Calculated properties

tetragonal Pt2WTa [I-4m2] / DFT-r2SCAN / V/N: 16.0 A^3/atom
triclinic Zr3GaBa16O24 [P1] / r²SCAN0 / V/N: 18.0 A^3/atom
Mg3ZnSe4 [P-43m] / HSEsol / V/N: 25.0 A^3/atom
KScSe2 [R-3m] / DFT-r2SCAN / V/N: 26.1 A^3/atom
Nb2SiS4F3 [R3m] / vdW-DF3-opt2 / V/N: 19.7 A^3/atom
Li8Te3S [I4/mmm] / DFT-r2SCAN / V/N: 21.1 A^3/atom
half-Heusler lithium zinc arsenide / r²SCAN+rVV10 / V/N: 17.0 A^3/atom
Ca3Mo2O9 [Pnma] / DFT-r2SCAN / V/N: 18.2 A^3/atom
triclinic Hf15AcLaSr15O48 [P1] / r²SCAN0 / V/N: 13.7 A^3/atom
orthorhombic Cd2HgCs2Te4 [Ibam] / r²SCAN+rVV10 / V/N: 38.0 A^3/atom
monoclinic potassium dititanate [C2/m] / DFT-r2SCAN / V/N: 17.1 A^3/atom
monoclinic BeMgAsN3 [Cc] / DFT-HSE06 / V/N: 10.1 A^3/atom
hexagonal Ba3Si4C6 [P6/mmm] / DFT-r2SCAN / V/N: 18.6 A^3/atom
monoclinic Al4ZnNb10 [P2/m] / DFT-r2SCAN / V/N: 17.0 A^3/atom
monoclinic Bi2SbO6 [C2/c] / DFT-HSE06 / V/N: 13.6 A^3/atom
Mg2GeSiN4 [Pc] / r²SCAN+rVV10 / V/N: 11.1 A^3/atom